Crystal  Case  Method  Shortest nonbonded distance from adsorbate C to surface Ru [Å]  Largest change in Ni-C bond length on adsorption [Å]
NiCp2 adsorbed on Ru(0001), with a full layer of H in fcc hollows  coverage 0.99 per nm², intact  r2SCAN+rVV10  3.53  -0.023